Simulation summary

Formula  Space group  Method  Remark  Result
orthorhombic Ir1 Zr1  Cmcm  r2SCAN + Boltzmann transport  this method missed its lab check  phonon-limited resistivity at 295 K (along a) 7.33 μΩ cm; phonon-limited resistivity at 295 K (along b) 42.3 μΩ cm; phonon-limited resistivity at 295 K (along c) 14.5 μΩ cm; phonon-limited resistivity at 295 K (averaged over directions) 13.1 μΩ cm
L21 Rh2CuSn  -  RPBE + Boltzmann transport with electron-phonon scattering  the same calculation in r2SCAN missed its lab check  phonon-limited resistivity at 295 K 5.46 μΩ cm; electron mean free path at 295 K, as ρλ over the phonon-limited resistivity 25.9 nm